Simulation summary

Mo(CO)5(ads) → Mo(CO)4(ads) + CO(ads) on Mo3Si(110) with Si termination / optB88-vdW//rev-vdW-DF2 (remark: this method puts whole depositions too far uphill; a bond is so stretched that an adsorbate may be little more than its pieces) / reaction energy at infinite separation of the adsorbed species: -0.97 eV
the reaction SiCl3* → SiCl2* + Cl* on Ni/Si-terminated NiSi(111) / rev-vdW-DF2 (remark: not checked against measurements) / reaction energy at infinite separation of the adsorbed species: -0.62 eV
the reaction BH2OC(CH3)(CHC(CH3)(O))* → BHOC(CH3)(CHC(CH3)(O))* + H* on Mo(110) / optB88-vdW//rev-vdW-DF2 (remark: not checked against measurements) / reaction energy at infinite separation of the adsorbed species: -0.15 eV
bare (0001) face of low quartz (SiO2) terminated by siloxane groups, reaction BCl3 → BCl2* + Cl* (dissociative adsorption), 1.44 nm² cell / HSE06-D3(BJ)//r2SCAN+rVV10 with a ωB97M-V cluster correction (remark: not checked against measurements; may be largely strain) / ΔE from reactants at infinite separation to product: 2.60 eV
clean Cu(111), reaction Hf(NMe2)4 → C8H23HfN4* + H* (by C-H scission; Hf(NMe2)4 = tetrakis(dimethylamido)hafnium) at a full inhibitor layer of acetylacetone (enol) (bound by Hacac → C5H7O2* + ½ H2; 2.7 per nm²), less one molecule per cell,, 1.48 nm² cell / r2SCAN+rVV10 (remark: not checked against measurements; no path to this product was searched; the inhibitors move aside, over an unknown barrier) / ΔE, separated reactants → adsorbed products: -0.77 eV
the reaction H2* → 2 H* on Ru(10-15) / RPBE//rev-vdW-DF2 (remark: not checked against measurements) / reaction energy at infinite separation of the adsorbed species: -0.64 eV
SiI3CH3* → CH3* + SiI3* on the Si-terminated TiSi(210) surface (b < c < a) / optB88-vdW//rev-vdW-DF2 (remark: not checked against measurements; an adsorbate has partly split) / reaction energy at infinite separation of the adsorbed species: 0.05 eV
reaction NiCp(NO)* → Ni(Cp)* + NO* on Si-terminated NiSi2(111) / r2SCAN+rVV10//rev-vdW-DF2 (remark: this method puts whole depositions too far uphill; the surface itself rearranges) / reaction energy at infinite separation of the adsorbed species: -0.25 eV
amorphous HfO2 surface with an OH density of 6.7 nm⁻², reaction O-H* + HfCp2Me2 → O-Hf(C5H5)Me2* + CpH (HfCp2Me2 = bis(cyclopentadienyl)dimethylhafnium) at a full inhibitor layer of bis(dimethylamino)dimethylsilane (bound by SiMe2(NMe2)2 + H* → SiC4H12N* + C2H7N; 1.7 per nm²), less one molecule per cell,, 1.19 nm² cell / HSE06-D3(BJ)//r2SCAN+rVV10 (remark: not checked against measurements; one patch of a glass that a learned potential made) / ΔEr for non-interacting reactants going to non-interacting products: -0.62 eV
Cl-terminated Si(111) with one Cl per top-layer Si atom, etch step (*Si)3SiCl + HF(g) → (*Si)2SiClF + *SiH (HF breaking the Si-Si back bond), 1.15 nm² cell / ωB97M-V//r2SCAN+rVV10 (remark: not checked against measurements; other bonds change too) / reaction energy ΔEr from the isolated reactants to the product: 0.13 eV
the reaction cyclo[CH2CH2CH2CH2CH2CH2]* → cyclo[CH2CH2CH2CH2CH2CH]* + H* on Si-terminated tetragonal WSi2(112) / optB88-vdW//rev-vdW-DF2 (remark: not checked against measurements) / reaction energy at infinite separation of the adsorbed species: -0.84 eV
*SiHBr3 → *SiHBr2 + *Br on t-MoSi2(112) (tetragonal phase, Si-terminated) / RPBE//rev-vdW-DF2 (remark: not checked against measurements) / reaction energy at infinite separation of the adsorbed species: -1.38 eV
SiCl3OC(CH3)(CHC(CH3)(O))* → acac* + SiCl3* on the Ru/Si-terminated (110) surface of CsCl-type RuSi, acac: acetylacetonate / RPBE//rev-vdW-DF2 (remark: not checked against measurements; a lower, chelated state may have been missed) / reaction energy at infinite separation of the adsorbed species: -0.70 eV
NH* → H* + N* on Ni-terminated δ-Ni2Si(100) (b < a < c setting) / rev-vdW-DF2 (remark: not checked against measurements) / reaction energy at infinite separation of the adsorbed species: 0.55 eV
Cl-transfer step from adsorbed AlCl2 to the W(110) surface, AlCl2* → AlCl* + Cl* / optB88-vdW//rev-vdW-DF2 (remark: this method puts whole depositions too far uphill; a pose with a barely broken bond is lower) / reaction energy at infinite separation of the adsorbed species: -0.59 eV
the reaction Pt(cyclo[C(CH2)CHCHCHCH])* → Pt* + cyclo[C(CH2)CHCHCHCH]* on Si-terminated PtSi(011) (axes b < a < c) / r2SCAN+rVV10//rev-vdW-DF2 (remark: this method puts whole depositions too far uphill) / reaction energy at infinite separation of the adsorbed species: 0.54 eV
the reaction SiCl2I* → SiCl2* + I* on Si/Ti-terminated C54-TiSi2(131) (axes a < b < c) / RPBE//rev-vdW-DF2 (remark: not checked against measurements) / reaction energy at infinite separation of the adsorbed species: -0.97 eV
surface step AlH(CH3)2F* + RuF4* → Ru(CH3)F4* + AlH(CH3)F* on the aluminum-terminated (100) face of RuAl / rev-vdW-DF2 (remark: this method puts whole depositions too far uphill) / reaction energy at infinite separation of the adsorbed species: 0.28 eV
reaction Al(Me-amd)(CH3)* → Al(Me-amd)* + CH3* on Al-terminated θ-CuAl2(001) precovered with 8.2 N per nm², 1.46 nm² cell, Me-amd: N,N'-dimethylacetamidinate / rev-vdW-DF2 (remark: this method puts whole depositions too far uphill; the surface itself rearranges; the search may have missed a lower arrangement of the layer; may include a further rebuilding of the surface) / reaction energy at infinite separation of the adsorbed species: 0.97 eV
amorphous Si3N4 slab bearing 4.3 NH2 and 4.3 NH per square nanometer of surface, etch step (*N)3Si(NH2) + HF(g) → (*N)2SiF(NH2) + *NH (HF breaking the Si-N back bond), at the Si that starts bonded to N at 1.72, N at 1.75, N at 1.77 and N at 1.77 Å, whose 1.77 Å bond breaks, 1.16 nm² cell / HSE06-D3(BJ)//r2SCAN+rVV10 with a CCSD(T) cluster correction (remark: not checked against measurements; its edge-sharing tetrahedra may be unusually reactive; one patch of a glass that a learned potential made; one site of one small amorphous model; the surface is metastable, as it has a lower form) / energy of the product state with respect to the non-interacting reactants: -1.10 eV
cleavage of one H atom from adsorbed CHNH to form CNH* and H* on the Sc/Si termination of ScSi(010) (axes chosen so that c < a < b) / optB88-vdW//rev-vdW-DF2 (remark: not checked against measurements) / reaction energy at infinite separation of the adsorbed species: -0.05 eV
amorphous Ta2O5 surface with an OH density of 4.7 nm⁻², reaction O-H* + Ru(EtCp)2 → O-Ru(EtCp)* + EtCpH (Ru(EtCp)2 = bis(ethylcyclopentadienyl)ruthenium) at a full inhibitor layer of butanethiol (bound by BuSH + OH* → C4H9S* + H2O; 3.1 per nm²), 1.27 nm² cell / HSE06-D3(BJ)//r2SCAN+rVV10 (remark: not checked against measurements; one patch of a glass that a learned potential made; the separated products may be too high; the slab has a lower form) / ΔEr for non-interacting reactants going to non-interacting products: 1.06 eV
surface reaction CH3(a) → CH2(a) + H(a) on Ir(111) with CH3 preadsorbed at 7.8 nm⁻², 1.03 nm² cell / rev-vdW-DF2 (remark: not checked against measurements; the layer rearranges into a higher form than its reference, and a lower one may exist; an adsorbed state may be short-lived) / reaction energy at infinite separation of the adsorbed species: 0.00 eV
reaction Ta((CH3)3CN)(N(CH3)2)(NH3)* → Ta((CH3)3CN)(NH3)* + N(CH3)2* on N-terminated ε-TaN(10-11) / RPBE//rev-vdW-DF2 (remark: this method puts whole depositions too far uphill) / reaction energy at infinite separation of the adsorbed species: 0.05 eV
formation of MoO* and N* from MoON* on the Mo/N-terminated β-Mo2N(001) slab / r2SCAN+rVV10//rev-vdW-DF2 (remark: this method puts whole depositions too far uphill) / reaction energy at infinite separation of the adsorbed species: 0.45 eV
Zr2Al2O7 in non-crystalline form, reaction Al-O + HF → Al-F + H-O of one molecule with one Al-O bond, mean over 3 typical bonds / r2SCAN on r2SCAN+rVV10 geometries (remark: the same calculation in r2SCAN+rVV10 missed its lab check on reaction energies; a learned potential made the glass; the search is unsure in glasses with a metal; many such bonds gave no path; at some sites the attacked bond doesn't fully break; at some sites it includes a lasting rearrangement of the glass) / product-state energy with the free molecule plus empty glass as the zero of energy (negative = more stable): -0.31 eV
the reaction Ti(N(CH3)2)(NH2)* → Ti(N(CH3)2)* + NH2* on N/Ti-terminated TiN(100) / r2SCAN+rVV10//rev-vdW-DF2 (remark: this method puts whole depositions too far uphill) / reaction energy at infinite separation of the adsorbed species: 1.86 eV
the reaction Al(N(CH3)2)Br2* → AlBr2* + N(CH3)2* on Al-terminated γ-TiAl(110) / RPBE//rev-vdW-DF2 (remark: this method puts whole depositions too far uphill) / reaction energy at infinite separation of the adsorbed species: 0.24 eV
the reaction CH3CH(CH3)OH* → CH3CH(CH2)OH* + H* on Co(0001) / rev-vdW-DF2 (remark: not checked against measurements) / reaction energy at infinite separation of the adsorbed species: 0.11 eV
amorphous TiO2 with 4.1 OH per nm², reaction O-[C3H9Si]* + HfCl4 → O-HfCl3* + [C3H9Si]Cl at a full inhibitor layer of (dimethylamino)trimethylsilane (bound by SiMe3(NMe2) + H* → SiC3H9* + C2H7N; 3.4 per nm²), 1.46 nm² cell / rev-vdW-DF2//r2SCAN+rVV10 (remark: not checked against measurements; one patch of a glass that a learned potential made) / ΔEr for non-interacting reactants going to non-interacting products: -0.48 eV
surface step Al(C2H5)3I* + TiI3* → Al(C2H5)2I* + Ti(C2H5)I3* on the aluminum-terminated (110) face of Al3Ti / rev-vdW-DF2 (remark: this method puts whole depositions too far uphill) / reaction energy at infinite separation of the adsorbed species: -0.37 eV
reaction Co(Cp)* → Co(cyclo[CCHCHCHCH])* + H* on Si-terminated CoSi2(111) precovered with 2.0 Co(Cp) per nm², 1.49 nm² cell / RPBE//rev-vdW-DF2 (remark: this method puts whole depositions too far uphill) / reaction energy at infinite separation of the adsorbed species: 0.52 eV